Computed values

crystal  symmetry  case  theory  remark  result
V3NP  I4/mcm, no. 140  -  PBEsol  -  density of states within about 0.2 eV of the Fermi level 0.865 states/eV per atom
IrCoMoGe  F-43m, no. 216  -  PBEsol+SOC  -  density of states within about 0.2 eV of the Fermi level 0.747 states/eV per atom
MoO3  P6/mmm, no. 191  -  r2SCAN  -  density of states within about 0.2 eV of the Fermi level 0.152 states/eV per atom; mean Fermi velocity 5.912 10⁵ m/s
W6TaNb2  C2/m, no. 12  -  r2SCAN  -  density of states within about 0.2 eV of the Fermi level 0.405 states/eV per atom
Mn2RuGaN  P4/mmm  -  LDA  -  density of states within about 0.2 eV of the Fermi level 0.706 states/eV per atom; spin polarisation near the Fermi level -30.47 %; largest spin moment on one atom 1.206 μB; magnetocrystalline anisotropy (positive for an easy axis) 0.033 meV/atom; magnetocrystalline anisotropy per volume (positive for an easy axis) 0.473 MJ/m³; orbital moment of the most magnetic element 0.024 μB
Ti4AsSb2Bi  P2/m, no. 10  on the lattice of Sc4AsSb2Bi  r2SCAN  -  density of states within about 0.2 eV of the Fermi level 0.820 states/eV per atom
Ir4CoY  Cmmm, no. 65  at 2.5 GPa  r2SCAN  -  density of states within about 0.2 eV of the Fermi level 1.234 states/eV per atom
Pb3Co2  P-3m1, no. 164  -  r2SCAN+rVV10  -  density of states within about 0.2 eV of the Fermi level 0.705 states/eV per atom; spin polarisation near the Fermi level -30.15 %; largest spin moment on one atom 1.487 μB
delta-Ni3Nb  -  -1% uniaxial strain along [100]  r2SCAN+rVV10  -  density of states within about 0.2 eV of the Fermi level 0.614 states/eV per atom; energy relative to the unstrained cell 1.167 meV/atom; uniaxial stress, positive in tension -3.098 GPa
BaNiGe2  Cmcm  -  LDA  -  density of states within about 0.2 eV of the Fermi level 0.614 states/eV per atom
Zn2CoMn  I4/mmm, no. 139  at 3 GPa  HISS  -  density of states within about 0.2 eV of the Fermi level 0.251 states/eV per atom; spin polarisation near the Fermi level -7.52 %; largest spin moment on one atom 4.192 μB
NiGe  P63/mmc, no. 194  -  r2SCAN  -  density of states within about 0.2 eV of the Fermi level 0.460 states/eV per atom; mean Fermi velocity 7.040 10⁵ m/s
SnZrSe2Te2  P2/m, no. 10  on the lattice of TiSnSe2Te2  HSE06+D3(BJ)  -  density of states within about 0.2 eV of the Fermi level 0.236 states/eV per atom
Ga4Ni5Mn  P4/mmm, no. 123  at 20 GPa  r2SCAN  -  density of states within about 0.2 eV of the Fermi level 0.449 states/eV per atom; spin polarisation near the Fermi level -13.02 %; largest spin moment on one atom 3.672 μB
BiZnCaSb  I4/mmm, no. 139  +1% biaxial strain in the (100) plane  HSE06  -  density of states within about 0.2 eV of the Fermi level 0.119 states/eV per atom; energy relative to the unstrained cell 1.185 meV/atom; mean in-plane stress, positive in tension 0.660 GPa
AgLuP2  P4/nmm, no. 129  on the lattice of LuCuP2  HISS  -  density of states within about 0.2 eV of the Fermi level 0.144 states/eV per atom
GaTa2C  R-3m, no. 166  -  r2SCAN+SOC  -  density of states within about 0.2 eV of the Fermi level 0.463 states/eV per atom; mean Fermi velocity 4.972 10⁵ m/s
InBaP  P63/mmc, no. 194  on the lattice of BaAgP  optPBE-vdW  -  density of states within about 0.2 eV of the Fermi level 0.396 states/eV per atom
Co6MnTi  P4/mmm, no. 123  +1.5% biaxial strain in the (001) plane  r2SCAN  doubtful  density of states within about 0.2 eV of the Fermi level 0.666 states/eV per atom; spin polarisation near the Fermi level -62.23 %; largest spin moment on one atom 3.395 μB
AuCaAs  P-6m2, no. 187  -2.4% uniaxial strain along [1-100]  r2SCAN+D3(BJ)  -  density of states within about 0.2 eV of the Fermi level 0.236 states/eV per atom; mean Fermi velocity 4.476 10⁵ m/s
WUN4  P4/mmm, no. 123  -  r2SCAN  -  density of states within about 0.2 eV of the Fermi level 0.284 states/eV per atom
ordered Sn0.3Ge0.4Si0.3  Imm2, no. 44  -0.75% biaxial strain in the (001) plane  PBEsol  -  density of states within about 0.2 eV of the Fermi level 0.027 states/eV per atom; energy relative to the unstrained cell 1.082 meV/atom; mean in-plane stress, positive in tension -0.841 GPa
CrC  Fm-3m  -2% biaxial strain in the (001) plane  AM05  -  density of states within about 0.2 eV of the Fermi level 0.981 states/eV per atom; mean Fermi velocity 3.353 10⁵ m/s; energy relative to the unstrained cell 14.32 meV/atom; mean in-plane stress, positive in tension -16.95 GPa
Mo4Co3Ir  Pmm2  -  r2SCAN  -  density of states within about 0.2 eV of the Fermi level 0.900 states/eV per atom
Ni3CoSc4  Pmm2, no. 25  -  r2SCAN  -  density of states within about 0.2 eV of the Fermi level 0.780 states/eV per atom
Hg3Sn2Se2Te3  C2/m, no. 12  -  r2SCAN  -  density of states within about 0.2 eV of the Fermi level 0.302 states/eV per atom
Al3Co2  P-3m1, no. 164  +2% biaxial strain in the (11-20) plane  r2SCAN  -  density of states within about 0.2 eV of the Fermi level 0.786 states/eV per atom; energy relative to the unstrained cell 9.572 meV/atom; mean in-plane stress, positive in tension 5.551 GPa
CrTi8  I4/mmm, no. 139  -  HSE06  -  density of states within about 0.2 eV of the Fermi level 1.164 states/eV per atom
Al4Ag3La2Ge  P-4m2, no. 115  -  r2SCAN  -  density of states within about 0.2 eV of the Fermi level 0.381 states/eV per atom
epsilon-TaN  P-62m, no. 189  +3% uniaxial strain along [1-100], other dimensions held  TM  doubtful: the average over energy may be far from the value at the Fermi level itself, and can even change the other way  density of states within about 0.2 eV of the Fermi level 0.101 states/eV per atom
ordered IrGa0.2Al0.8  P4/mmm, no. 123  -  vdW-DF3-opt2  -  density of states within about 0.2 eV of the Fermi level 0.306 states/eV per atom
NbZrGe2  P-6m2, no. 187  at 5 GPa  OFR2  -  density of states within about 0.2 eV of the Fermi level 0.520 states/eV per atom; mean Fermi velocity 5.204 10⁵ m/s